Computed values

formula & symmetry & case & functional & remark & work function [eV] \\
\hline
Ni2Ta & - & (110) film, slab thickness of about 11 Å & PBE & - & 4.7 \\
VC & - & (001) film, ~8 Å thick, outermost V replaced by W & rev-vdW-DF2 & - & 4.6 \\
tetragonal CuSnO2 & P4mm, tetragonal & sheet, number of layers: 1 & r²SCAN & doubtful: the k-mesh, or the interpolation on it, may be too coarse & 5.2 \\
(110)-oriented orthorhombic ordered W0.5Mo0.5Si2 surface & Cmme, orthorhombic & slab thickness = 7.8 Å & r²SCAN & - & 4.9 \\
(11-20)-oriented rhombohedral RuMgN2 surface & R3m, rhombohedral & slab thickness = 6.5 Å & PBEsol & - & 3.8 \\
(0001)-oriented hexagonal IrMn3 surface & P6_3/mmc, hexagonal & slab thickness = 7.9 Å & LDA & doubtful & 5.3 \\
monoclinic ReMo2S3Se3 & Cm, monoclinic & sheet, number of layers: 2 & optB88-vdW & doubtful & 4.1 \\
(110)-oriented tetragonal PtW surface & P4/mmm, tetragonal & slab thickness = 11.6 Å & PBE & - & 4.6 \\
Rh3Al & P63/mmc & (0001) surface, 6.5 Å film & r²SCAN & - & 4.8 \\
(10-10)-oriented hexagonal NbTa2N3 surface & P-62m, hexagonal & slab thickness = 13.5 Å & PBEsol & - & 4.7 \\
(010)-oriented orthorhombic MoW2 surface & Fmmm, orthorhombic & slab thickness = 4.5 Å & PBEsol & - & 4.6 \\
(11-20)-oriented rhombohedral NbTiC2 surface & R-3m, rhombohedral & slab thickness = 6.2 Å & PBEsol & - & 4.0 \\